Calculated properties

HSE06 predicts that Al-site Hf next to a vacant N site in wurtzite AlN (P6$_3$mc) (charge 0, spin 1, about Cs symmetry, nucleus: Al with 4 N at 1.89 to 1.93 Å, 4.82 Å from the atom with the most spin) (remark: the isotropic part lacks core polarization) has a smallest-magnitude principal value of the ²⁷Al hyperfine tensor of 5.51 MHz, an intermediate-magnitude principal value of the ²⁷Al hyperfine tensor of 5.60 MHz and a largest-magnitude principal value of the ²⁷Al hyperfine tensor of 7.37 MHz.
HSE06 gives Al-site Ca next to Al-site Hf in α-Al$_2$O$_3$ (charge +1, spin 1/2, about C1 symmetry, nucleus: Al with 6 O at 1.80 to 2.01 Å, 1.97 Å from the atom with the most spin) (remark: the isotropic part lacks core polarization) a smallest-magnitude principal value of the ²⁷Al hyperfine tensor of -14.6 MHz, an intermediate-magnitude principal value of the ²⁷Al hyperfine tensor of -15.8 MHz and a largest-magnitude principal value of the ²⁷Al hyperfine tensor of -16.9 MHz.